formula  space group  case  method  remark  E_surf [J m⁻²]
Al2CTe  R3m  (11-20) surface, 5.4 Å film  PBE  doubtful: it includes the strain energy of another functional's geometry  0.6